r²SCAN+rVV10 predicts that the band of the scissor of CH2 bonded to C and O (2 modes per cell) at the reacting site after the step O-HfCl3* + glycol → O-HfCl2(OCH2CH2OH)* + HCl (earlier: HfCl4 binds at O-H and loses Cl as HCl) on hydroxylated α-cristobalite SiO2(101) (single silanols, 4.9 OH/nm²) (lateral cell size 1.6 nm²) (remark: not checked against measurements; the product may have lower forms) has an I_IR per cell (E ⊥ surface) of 6.9 km/mol.